Simulation summary

formula, case, method, remark, "E_LUMO of the reacted slab (E_vac = 0, any gas product removed) [eV]"
"Ge(111), with one H on each top Ge atom", "etch step (*Ge)SiH(OH)2 + HF(g) → *GeH + SiHF(OH)2(g) (HF breaking the last Si-Ge back bond), 1.25 nm² cell", HSE06-D3(BJ)//r2SCAN+rVV10, "its k-points omit Γ, so the gap may be too wide", -3.06